DFT results

crystal & method & remark & gold vacancy formation energy [eV] & gold self-interstitial formation energy [eV] \\
\hline
GB self-diffusion in fcc-Au along the Σ9(114)[1-10] STGB & DFT (PBEsol) & the same calculation in r2SCAN missed its lab check & 0.56 & 1.51 \\